An O atom (bonded to 2 Ga and 2 Zn; 2.70 Å from the defect) at interstitial H (charge -1; as H on metal; nearest metals Ga at 1.7 Å, Zn at 1.9 Å, Ga at 2.5 Å, Ga at 2.6 Å and Ga at 3.2 Å) in amorphous multicomponent oxide with In, Ga and Zn cations in a mole ratio of 1:4:1 was studied in r²SCAN (remark: not checked against measurements; a learned potential made the glass; usually not the lowest form at this charge; without the cell's charged background, about 0.2 eV higher per unit of positive charge; with the core hole its sign may differ), where its O 1s BE shift (initial state only) vs. mean O BE of the defect-free film equals 0.36 eV and its O 1s binding energy shift without final-state effects, relative to the same atom in the absence of the defect equals -0.13 eV. An O atom (bonded to 3 Ga; 2.85 Å from the defect) at an O vacancy (charge 0; the missing O was bonded to 3 Ga; nearest metals Ga at 1.4 Å, Ga at 1.6 Å, Ga at 2.0 Å, Ga at 2.8 Å and Zn at 3.1 Å) in a-Ga-Zn-O (cation ratio Ga:Zn = 5:1) was studied in r²SCAN (remark: not checked against measurements; a learned potential made the glass; with the core hole its sign may differ), where its O 1s BE shift (initial state only) vs. mean O BE of the defect-free film equals -0.10 eV and its O 1s binding energy shift without final-state effects, relative to the same atom in the absence of the defect equals -0.01 eV. Within r²SCAN, an O atom (bonded to 3 In; 3.15 Å from the defect) at an O vacancy holding one H (charge -1; as H on metal; the missing O was bonded to 2 In and 1 Ga; nearest metals Ga at 1.9 Å, In at 2.1 Å, In at 2.3 Å, In at 3.2 Å and Ga at 3.3 Å) in a-In-Ga-O (cation ratio In:Ga = 2:1) (remark: not checked against measurements; a learned potential made the glass; metals trap two of the electrons, and in HSE06 such forms are almost never as stable as charge +1; without the cell's charged background, about 0.2 eV higher per unit of positive charge; with the core hole its sign may differ) is found to have an O 1s BE shift (initial state only) vs. mean O BE of the defect-free film of 0.01 eV and an O 1s binding energy shift without final-state effects, relative to the same atom in the absence of the defect of 0.04 eV. An O atom (bonded to 1 Ga and 3 Zn; 2.92 Å from the defect) at interstitial H (charge +1; as a hydroxyl; nearest metals Ga at 2.4 Å, Zn at 2.6 Å, Zn at 2.7 Å, In at 2.7 Å and Ga at 3.0 Å) in amorphous multicomponent oxide with In, Ga and Zn cations in a mole ratio of 2:1:3 was studied in r²SCAN (remark: not checked against measurements; a learned potential made the glass; without the cell's charged background, about 0.2 eV higher per unit of positive charge; with the core hole its sign may differ), where its O 1s BE shift (initial state only) vs. mean O BE of the defect-free film equals 0.51 eV and its O 1s binding energy shift without final-state effects, relative to the same atom in the absence of the defect equals 0.33 eV. An O atom (bonded to 4 In; 3.28 Å from the defect) at an O vacancy (charge 0; the missing O was bonded to 2 In and 2 Ga; nearest metals Ga at 1.5 Å, In at 1.8 Å, In at 2.2 Å, Ga at 2.5 Å and Ga at 3.7 Å) in a-In-Ga-O (cation ratio In:Ga = 1:2) was studied in r²SCAN (remark: not checked against measurements; a learned potential made the glass; with the core hole its sign may differ), where its O 1s BE shift (initial state only) vs. mean O BE of the defect-free film equals 0.00 eV and its O 1s binding energy shift without final-state effects, relative to the same atom in the absence of the defect equals 0.07 eV. Within r²SCAN, an O atom (bonded to 1 Ga and 3 Zn; 3.06 Å from the defect) at an O vacancy (charge +2; the missing O was bonded to 4 Zn; nearest metals Zn at 1.8 Å, Zn at 2.1 Å, Zn at 2.4 Å, Zn at 2.5 Å and Ga at 3.0 Å) in a-Ga-Zn-O (cation ratio Ga:Zn = 1:1) (remark: not checked against measurements; a learned potential made the glass; without the cell's charged background, about 0.2 eV higher per unit of positive charge; with the core hole its sign may differ) is found to have an O 1s BE shift (initial state only) vs. mean O BE of the defect-free film of 0.15 eV and an O 1s binding energy shift without final-state effects, relative to the same atom in the absence of the defect of 0.17 eV. Within r²SCAN, an O atom (bonded to 2 In and 1 Ga; to 2 In, 1 Ga and 1 Zn without the defect; 1.50 Å from the defect) at interstitial H (charge +1; as a hydroxyl; nearest metals Zn at 2.3 Å, Zn at 2.4 Å, Zn at 2.5 Å, Ga at 2.6 Å and In at 2.9 Å) in a-InGaZnO4 cooled at a rate of 3 × 10¹² K/s (remark: not checked against measurements; a learned potential made the glass; includes a lasting rearrangement of the glass; without the cell's charged background, about 0.2 eV higher per unit of positive charge; with the core hole its sign may differ) is found to have an O 1s BE shift (initial state only) vs. mean O BE of the defect-free film of -0.04 eV and an O 1s binding energy shift without final-state effects, relative to the same atom in the absence of the defect of 0.00 eV. Within r²SCAN, an O atom (bonded to 3 Ga; 3.96 Å from the defect) at interstitial H (charge -1; as a hydroxyl; nearest metals Ga at 2.3 Å, Ga at 2.5 Å, Ga at 2.6 Å, Ga at 2.7 Å and Ga at 2.7 Å) in a-In-Ga-O (cation ratio In:Ga = 1:5) (remark: not checked against measurements; a learned potential made the glass; metals trap two of the electrons, and in HSE06 such forms are almost never as stable as charge +1; includes a lasting rearrangement of the glass; without the cell's charged background, about 0.2 eV higher per unit of positive charge; with the core hole its sign may differ) is found to have an O 1s BE shift (initial state only) vs. mean O BE of the defect-free film of -0.63 eV and an O 1s binding energy shift without final-state effects, relative to the same atom in the absence of the defect of -0.67 eV. An O atom (bonded to 3 In; 3.75 Å from the defect) at two interstitial H from a split H2 (charge 0; as one H on metal and a hydroxyl; the metals nearest to either H are Zn at 1.6 Å, Zn at 1.7 Å, In at 2.6 Å, Zn at 2.6 Å and In at 2.6 Å) in a-In-Zn-O (cation ratio In:Zn = 2:1) was studied in r²SCAN (remark: not checked against measurements; a learned potential made the glass; with the core hole its sign may differ), where its O 1s BE shift (initial state only) vs. mean O BE of the defect-free film equals -0.07 eV and its O 1s binding energy shift without final-state effects, relative to the same atom in the absence of the defect equals 0.20 eV. An O atom (bonded to 1 Ga and 3 Zn; 2.65 Å from the defect) at an O vacancy holding one H (charge +1; as H on metal; the missing O was bonded to 1 Ga and 3 Zn; nearest metals Ga at 1.9 Å, Zn at 2.0 Å, Zn at 2.5 Å, Zn at 2.6 Å and Zn at 3.5 Å) in a-Ga-Zn-O (cation ratio Ga:Zn = 1:2) was studied in r²SCAN (remark: not checked against measurements; a learned potential made the glass; without the cell's charged background, about 0.2 eV higher per unit of positive charge; with the core hole its sign may differ), where its O 1s BE shift (initial state only) vs. mean O BE of the defect-free film equals 0.55 eV and its O 1s binding energy shift without final-state effects, relative to the same atom in the absence of the defect equals 0.05 eV. An O atom (bonded to 4 Zn; 2.57 Å from the defect) at an O vacancy holding one H (charge +1; as H on metal; the missing O was bonded to 2 In and 2 Zn; nearest metals Zn at 2.0 Å, Zn at 2.0 Å, In at 2.2 Å, In at 2.9 Å and Zn at 3.2 Å) in a-In-Zn-O (cation ratio In:Zn = 1:5) was studied in r²SCAN (remark: not checked against measurements; a learned potential made the glass; without the cell's charged background, about 0.2 eV higher per unit of positive charge; with the core hole its sign may differ), where its O 1s BE shift (initial state only) vs. mean O BE of the defect-free film equals -0.01 eV and its O 1s binding energy shift without final-state effects, relative to the same atom in the absence of the defect equals 0.32 eV. An O atom (bonded to 1 Ga and 2 Zn; 3.04 Å from the defect) at interstitial H (charge -1; as H on metal; nearest metals Zn at 1.6 Å, Zn at 1.7 Å, Zn at 2.5 Å, Zn at 3.0 Å and Ga at 3.0 Å) in a-Ga-Zn-O (cation ratio Ga:Zn = 1:5) was studied in r²SCAN (remark: not checked against measurements; a learned potential made the glass; usually not the lowest form at this charge; includes a lasting rearrangement of the glass; without the cell's charged background, about 0.2 eV higher per unit of positive charge; with the core hole its sign may differ), where its O 1s BE shift (initial state only) vs. mean O BE of the defect-free film equals -0.41 eV and its O 1s binding energy shift without final-state effects, relative to the same atom in the absence of the defect equals 0.13 eV. Within r²SCAN, an O atom (bonded to 2 In and 2 Zn; 3.60 Å from the defect) at interstitial H (charge -1; as a hydroxyl; nearest metals Zn at 2.5 Å, Zn at 2.6 Å, In at 2.7 Å, In at 2.7 Å and In at 2.8 Å) in a-In-Zn-O (cation ratio In:Zn = 5:1) (remark: not checked against measurements; a learned potential made the glass; it may ionize in a larger cell; metals trap two of the electrons, and in HSE06 such forms are almost never as stable as charge +1; without the cell's charged background, about 0.2 eV higher per unit of positive charge; with the core hole its sign may differ) is found to have an O 1s BE shift (initial state only) vs. mean O BE of the defect-free film of -0.18 eV and an O 1s binding energy shift without final-state effects, relative to the same atom in the absence of the defect of -0.14 eV. An O atom (bonded to 2 Ga and 1 Zn; 2.68 Å from the defect) at an O vacancy holding one H (charge -1; as H on metal; the missing O was bonded to 3 Ga; nearest metals Ga at 1.5 Å, Ga at 2.0 Å, Zn at 2.7 Å, Ga at 2.8 Å and Zn at 3.4 Å) in a-Ga-Zn-O (cation ratio Ga:Zn = 2:1) was studied in r²SCAN (remark: not checked against measurements; a learned potential made the glass; metals trap two of the electrons; without the cell's charged background, about 0.2 eV higher per unit of positive charge; with the core hole its sign may differ), where its O 1s BE shift (initial state only) vs. mean O BE of the defect-free film equals -0.35 eV and its O 1s binding energy shift without final-state effects, relative to the same atom in the absence of the defect equals 0.03 eV. An O atom (bonded to 1 In and 3 Zn; 3.47 Å from the defect) (the higher in shift of 2 such) at an O vacancy with one H 4.2 Å away (charge -1; as H on metal; the missing O was bonded to 2 In and 2 Zn; the metals nearest to the vacant site are In at 1.6 Å, Zn at 2.0 Å, Zn at 2.5 Å, In at 3.1 Å and Zn at 3.3 Å) in amorphous In-Zn oxide (In:Zn = 1:2) was studied in r²SCAN (remark: not checked against measurements; a learned potential made the glass; it may ionize in a larger cell; metals trap two of the electrons, and in HSE06 such forms are almost never as stable as charge +1; without the cell's charged background, about 0.2 eV higher per unit of positive charge; with the core hole its sign may differ), where its O 1s BE shift (initial state only) vs. mean O BE of the defect-free film equals 0.27 eV and its O 1s binding energy shift without final-state effects, relative to the same atom in the absence of the defect equals 0.01 eV. Within r²SCAN, an O atom (bonded to 2 In, 1 Ga and 1 Zn; 2.88 Å from the defect) at an O vacancy (charge 0; the missing O was bonded to 1 In and 2 Ga; nearest metals Ga at 1.6 Å, In at 1.7 Å, Ga at 2.2 Å, Zn at 2.9 Å and In at 3.1 Å) in amorphous multicomponent oxide with In, Ga and Zn cations in a mole ratio of 2:3:1 (remark: not checked against measurements; a learned potential made the glass; with the core hole its sign may differ) is found to have an O 1s BE shift (initial state only) vs. mean O BE of the defect-free film of -0.14 eV and an O 1s binding energy shift without final-state effects, relative to the same atom in the absence of the defect of 0.02 eV. Within r²SCAN, an O atom (bonded to 3 Ga; 3.52 Å from the defect) at interstitial H (charge -1; as a hydroxyl; nearest metals Ga at 2.4 Å, Ga at 2.5 Å, Ga at 2.8 Å, Ga at 3.0 Å and Ga at 3.0 Å) in amorphous Ga2O3 (remark: not checked against measurements; a learned potential made the glass; metals trap two of the electrons; includes a lasting rearrangement of the glass; without the cell's charged background, about 0.2 eV higher per unit of positive charge; with the core hole its sign may differ) is found to have an O 1s BE shift (initial state only) vs. mean O BE of the defect-free film of -0.14 eV and an O 1s binding energy shift without final-state effects, relative to the same atom in the absence of the defect of -0.30 eV. Within r²SCAN, an O atom (of a hydroxyl; neighbours In at 2.09 Å (which has 5 O), In at 2.28 Å (6 O), In at 2.41 Å (6 O); H at 0.972 Å; 0.97 Å from the defect) at interstitial H (charge +1; as a hydroxyl; nearest metals In at 2.5 Å, In at 2.5 Å, In at 2.8 Å, In at 3.0 Å and In at 3.3 Å) in amorphous multicomponent oxide with In, Ga and Zn cations in a mole ratio of 4:1:1 (remark: not checked against measurements; a learned potential made the glass; without the cell's charged background, about 0.2 eV higher per unit of positive charge; with the core hole its sign may differ) is found to have an O 1s BE shift (initial state only) vs. mean O BE of the defect-free film of 0.97 eV and an O 1s binding energy shift without final-state effects, relative to the same atom in the absence of the defect of 1.78 eV. An O atom (neighbours Ga at 1.82 Å (which has 4 O), Ga at 1.89 Å (4 O), In at 2.18 Å (6 O); 3.84 Å from the defect) at an O vacancy holding one H (charge +1; as H on metal; the missing O was bonded to 1 In and 2 Ga; nearest metals Ga at 1.6 Å, In at 2.2 Å, Ga at 2.8 Å, In at 3.4 Å and Ga at 3.6 Å) in a-In-Ga-O (cation ratio In:Ga = 1:1) was studied in r²SCAN (remark: not checked against measurements; a learned potential made the glass; includes a lasting rearrangement of the glass; without the cell's charged background, about 0.2 eV higher per unit of positive charge; with the core hole its sign may differ), where its O 1s BE shift (initial state only) vs. mean O BE of the defect-free film equals -0.34 eV and its O 1s binding energy shift without final-state effects, relative to the same atom in the absence of the defect equals -0.54 eV.